Computed values

bare TiN(100) slab, tricarbonyl(cycloheptatriene)molybdenum adsorbed on a full inhibitor layer of acetylacetone (enol) (bound by Hacac → C5H7O2* + ½ H2; 3.4 per nm²), less one molecule per cell,, 1.78 nm² cell by transition-state theory on optB88-vdW//r2SCAN+rVV10 (remark: not checked against measurements; with estimated vibrations) → log10 of the rate coefficient for molecular desorption in s⁻¹ at 150 °C 11.8
OH-terminated amorphous HfO$_2$ (6.7 OH nm⁻²), HfCl4 adsorbed on a full inhibitor layer of pivalic acid (bound by tBuCOOH + OH* → C5H9O2* + H2O; 3.3 per nm²), 1.19 nm² cell by transition-state theory on r2SCAN+rVV10 (remark: not checked against measurements; it binds more strongly between the inhibitors; one patch of a glass that a learned potential made; rates may be too high at low temperature; with estimated vibrations) → log10 of the rate coefficient for molecular desorption in s⁻¹ at 150 °C 12.4
clean Ru(0001) surface, HfCl4 adsorbed on a full inhibitor layer of butylsilane (bound by SiH3(nBu) → SiC4H10* + H2; 6.3 per nm²), 1.57 nm² cell by transition-state theory on optB88-vdW//r2SCAN+rVV10 (remark: not checked against measurements; the reference layer relaxed to a lower form; with estimated vibrations) → log10 of the rate coefficient for molecular desorption in s⁻¹ at 150 °C 12.2
OH-terminated amorphous SiO$_2$ (4.1 OH nm⁻²), trihydrido(trimethylamine)aluminium adsorbed on a full inhibitor layer of (dimethylamino)trimethylsilane (bound by SiMe3(NMe2) + H* → SiC3H9* + C2H7N; 2.8 per nm²), 1.45 nm² cell by transition-state theory on r2SCAN+rVV10 (remark: not checked against measurements; one patch of a glass that a learned potential made; the slab has a lower form; with estimated vibrations) → log10 of the rate coefficient for molecular desorption in s⁻¹ at 150 °C 12.6
clean Cu(111) surface, bis(ethylcyclopentadienyl)ruthenium adsorbed on a full inhibitor layer of butylsilane (bound by SiH3(nBu) → SiC4H11* + ½ H2; 6.1 per nm²), 1.48 nm² cell by transition-state theory on optB88-vdW//r2SCAN+rVV10 (remark: not checked against measurements; with estimated vibrations) → log10 of the rate coefficient for molecular desorption in s⁻¹ at 150 °C 11.4, log10 of the rate coefficient for molecular desorption in s⁻¹ at 250 °C 12.7
clean W(110) surface, tetrakis(dimethylamido)hafnium adsorbed on a full inhibitor layer of CF3C2H4SH (bound by CF3C2H4SH → C3H4SF3* + ½ H2; 6.1 per nm²), 1.48 nm² cell by transition-state theory on optB88-vdW//r2SCAN+rVV10 (remark: not checked against measurements; with estimated vibrations) → log10 of the rate coefficient for molecular desorption in s⁻¹ at 150 °C 10.5, log10 of the rate coefficient for molecular desorption in s⁻¹ at 250 °C 12.2